Calculated properties

HSE run on La₂MnPt₃As₄ (space group P4̄m2, No. 115), neutral vacant platinum site (4-fold site), 30-atom host supercell (remark: not the ground state) finished: DOS near E_F (about ±0.4 eV) = 0.244 states/eV per atom, spin polarization near the Fermi level = 4.83 %, total magnetization of the cell = 12.9 Bohr magnetons, largest local spin magnetic moment μ_spin = 4.192 Bohr magnetons
rVV10 run on In₅Ga₃Te₂Se₆ (space group Cm, No. 8) finished: enthalpy of formation = -0.45 eV/atom
SCAN+rVV10 run on Cu3Al (space group Pmmn), Na substituting for Al, 25% Na finished: DOS near E_F (about ±0.4 eV) = 0.288 states/eV per atom
r²SCAN run on MgZn₇O₈ (space group C2/m, No. 12), aluminum replacing zinc (site 1 of 4), 1-in-21 replacement finished: a = 9.999 Å, unit-cell edge length b = 3.014 Å, c-axis length = 10.47 Å, mean dopant–neighbour distance over the 6 closest atoms = 1.959 Å, volumetric strain based on volume per atom = 0.537 %
PET-OMAD-S (machine-learned potential) run on YGa₃ (space group Pm3̄m, No. 221) finished: enthalpy of formation = -0.58 eV/atom
r²SCAN run on ScPdNi₂ (space group P4/mmm, No. 123), neutral vacant palladium site, 32-atom host supercell finished: DOS near E_F (about ±0.4 eV) = 0.681 states/eV per atom, spin polarization near the Fermi level = -49.71 %, largest local spin magnetic moment μ_spin = 0.360 Bohr magnetons
mBEEF run on Ti₂Te(101) surface (space group I4/mmm, No. 139), film thickness 13.0 Å finished: DOS near E_F (about ±0.2 eV) = 1.168 states/eV per atom
WC run on Mg₆Rh₂Pd(0001) surface (space group P3̄m1, No. 164), film thickness 16.9 Å finished: electron work function = 2.66 eV